Simulation summary

When the (10-11) surface plane of β-Ta2N (6.7 Å slab) is calculated with r2SCAN+SOC, the near-Fermi-level density of states (DOS, window half-width ≈ 0.2 eV) is 0.621 states/eV per atom.
When the (11-20) surface plane of Zr2W2C3 in R-3m (6.3 Å slab) is calculated with HSE06 (remark: doubtful: it includes the strain energy of another functional's geometry), the surface energy is 3.29 J/m2.
When Ca4MgTe5 in Immm is calculated with r²SCAN, the elastic Debye temperature θ_D is 258.2 K.
We ran HLE17 on a neutral Fe vacancy defect (Vac_Fe) (next to 6 Fe, 4 Ti and 4 Zr) in ZrTi2Fe3 in P4/mmm (54-atom simulation cell) (remark: doubtful) and found that its near-Fermi-level density of states (DOS, window half-width ≈ 0.4 eV) is 0.612 states/eV per atom.